Calculated properties

Calculations on carbon segregated at the Mo(110)∥N-terminated wz-AlN(0001̄) coincidence interface (0.84 nm² of interface per solute atom, surface cell ratio 6:5, relative rotation 19.5°, residual AlN strain 1.4% / -0.6%) with GGA-PBEsol (remark: the same calculation in r2SCAN missed its lab check; an idealized interface, with no sites tried inside the AlN) yield a Δ(2γ_int) per solute atom in the Rice-Wang model, solute on the Mo fracture surface (negative = embrittling) of -0.39 eV.
With harmonic transition-state theory on optB88-vdW//rev-vdW-DF2, we obtain for the decomposition of surface-bound CH₃CH₂OH to surface-bound CH₃CH₂O and hydrogen adatom on Ru(0001) (remark: the same calculation in rev-vdW-DF2 missed its lab check on barriers) a 200 °C forward rate constant, log10(k/s⁻¹) of 6.9, a 300 °C forward rate constant, log10(k/s⁻¹) of 7.9, a 400 °C forward rate constant, log10(k/s⁻¹) of 8.6, a log10(k_rev/s⁻¹) at 300 °C, per site at unit coverages of 1.4 and a log10 of the reaction probability per gas-surface collision at 300 °C of -1.1.
Calculations on the Ti_Al defect in ordered In₀.₁₂₅Al₀.₈₇₅N in #8 (chemically ordered alloy, 4b site, 4 N neighbors, mean bond length 1.90 Å) with HSE06 (remark: this method missed its lab check on levels) yield a photoluminescence linewidth at 300 K for recombination of a valence-band hole with the defect in charge state 0 of 0.64 eV.
With ωB97M-V/SMD//B3LYP-D4, we obtain for the attack by the O atom of aqueous NH₂OH on SiO₂ (modeled by the Si(OH)₃-OSiH₃ cluster) with rupture of the Si–O bond (3 additional explicit water molecules, 1 M etchant, associative mechanism) (remark: this method missed its lab check; in ωB97M-V/SMD it lies below a neighboring minimum, so is no barrier from that side) a ΔG of TS2 vs. separated reactants (H transfer, 25 °C) of 86.1 kJ mol⁻¹ and a TS3 free energy vs. free reactants (Si-O bond rupture, 25 °C) of 80.2 kJ mol⁻¹.
With rev-vdW-DF2, we obtain for CH₃CH(CH₂)CH₃ transfer from adsorbed Al(CH₃CH(CH₂)CH₃)Cl to the Al/Ir-terminated IrAl(110) surface leaving adsorbed AlCl a dTS(Al-C), breaking bond of 2.75 angstrom, a magnitude of the TS imaginary frequency with the slab atoms held fixed of 139 cm⁻¹, a net Bader charge of the adsorbate at the transition state of 0.54 e and a ZPE correction to Ea,fwd of -0.09 eV.
With r2SCAN on HSE06 geometries, we obtain for the (Hᵢ + V_Si) complex in alpha-quartz SiO₂ in #154 (charge 0, spin 1/2, about C1 symmetry, nucleus: O with 1 O at 1.33 Å, part of the defect and with the most spin) (remark: in a test radical the isotropic part was over 25% off the all-electron value) a ¹⁷O isotropic hyperfine coupling constant of -85.9 MHz and a uniaxial hyperfine constant b of the oxygen-17 nucleus (A∥ = a + 2b) of -121 MHz.
Calculations on fcc Cu(111) under a monolayer of hexagonal BN (periodic surface cell of 89 Å²) with LAK + Boltzmann transport (remark: the same calculation in r2SCAN missed its lab check; the layer has no moiré or disorder to scatter from) yield a surface diffuseness 1 − p (0 = fully specular) of 0.203 and a Δρ·d per surface, thick-film limit of 2.38 μΩ cm nm.
Calculations on Hf₀.₅Zr₀.₅O₂:Ce (Pca2₁, Ce on 6.25% of cation sites) ((111)-oriented film, ε = +3% (biaxial), one Hf₁₅Zr₁₅Ce₂O₆₄ special quasirandom structure, monodomain, x1 along the long cell axis, x3 along P referenced to fluorite) with r2SCAN+rVV10 yield a clamped-ion piezoelectric coefficient e33 of 0.60 C/m2, an e33^int of -2.54 C/m2 and an unrelaxed-ion elastic constant C33 of 408 GPa.
With optB88-vdW//rev-vdW-DF2, we obtain for the reaction CH2CHCCH* → CHCHCCH* + H* on Si-terminated IrSi(011) (axes b < a < c) (remark: not checked against measurements) a reaction energy for separately adsorbed reactants and products of 0.08 eV.
Calculations on the gas-phase reaction PMe2(OMe) → PMe2 + OMe with PBE0-D3(BJ) (remark: not checked against measurements) yield a bond dissociation enthalpy (BDE) at 298 K of 328.8 kJ mol⁻¹ and a reaction entropy ΔSr (298 K, 1 bar) of 165 J/(mol K).
Calculations on a 5-layer stack of GaS in AbbA CaaC AbbA CaaC AbbA stacking (sites lettered from the bottom, anions in capitals) with rev-vdW-DF2 (remark: not checked against measurements) yield a computed E_gap of 1.69 eV.
With ωB97M-V/C-PCM//B3LYP-D4, we obtain for the aqueous cleavage of the Ge-H bond of GeH(GeH3)2-H (a cluster model of germanium) by HF with acetic acid (3 further explicit waters, etchant at 1 mol/L, its parts already together, direct path with no adduct) (remark: this method missed its lab check) a reactant-complex free energy at 25 °C, referenced to the free reactants of 38.4 kJ mol⁻¹, a relative Gibbs free energy of the TS for Ge–F formation, Ge–H cleavage and 5 H transfers at 25 °C (separated reactants = 0) of 146.0 kJ mol⁻¹ and a Gibbs energy ΔG of the post-reactive complex relative to the reactants at infinite separation (25 °C) of 11.0 kJ mol⁻¹.